cubic Al3Sc (Pm-3m), Al replacing Sc at the coherent twin interface with (111) twin plane, twinned by reflection by PBEsol on rescaled r2SCAN geometries (VASP) (remark: not checked against measurements) => E_seg at the site nearest the fault plane, negative for binding -0.118 eV
a-SiO2 surface at a coverage of 4.1 OH/nm², band of the Si-O stretch of OH bonded to Si (mixed with the motion of the slab's own bonds; the higher in wavenumber of 2 such; one mode per cell) at the reacting site before the step O-H* + SiHCl3 → O-SiHCl2* + HCl, 1.5 nm² supercell by r2SCAN+rVV10 (remark: one small patch, and a learned potential made the glass) => ⟨d⟩ of the stretching bonds 1.620 Å, interatomic force constant along the bond axis, from the Cartesian Hessian 28.6 eV/Å², relative contribution of the named vibration to the band 66 %
loss of H⁺ from [Ga(C3H2O4)(H2O)4]⁺ to give [Ga(C3H2O4)(OH)(H2O)3] in water, ligand, in any protonation state: malonate by DLPNO-CCSD(T)/CBS//B3LYP-D4 plus ωB97M-V/SMD solvation with no outer waters and a literature proton hydration energy (remark: the same calculation in ωB97M-V/SMD missed its lab check; the method's mean absolute error on like measurements is 4.4 log units) => −log Ka at 25 °C 1.1
CH3NCH2* → CH3NCH* + H* on the Si/Ti-terminated C54-TiSi2(131) surface (lattice parameters a < b < c) by rev-vdW-DF2 (remark: not checked against measurements) => energy of reaction with all species adsorbed separately 0.11 eV